Simulation summary

When an O atom (bonded to 2 Ga and 1 Zn; 2.92 Å from the defect) at interstitial H (charge -1; as H on metal; nearest metals Zn at 1.6 Å, In at 2.0 Å, Zn at 2.5 Å, Zn at 2.5 Å and Ga at 3.0 Å) in amorphous InGaZnO4 is calculated with HSE06 on r2SCAN geometries (remark: such values missed their lab check; a learned potential made the glass; usually not the lowest form at this charge), the quadrupole coupling C_Q of ¹⁷O is 5.63 MHz.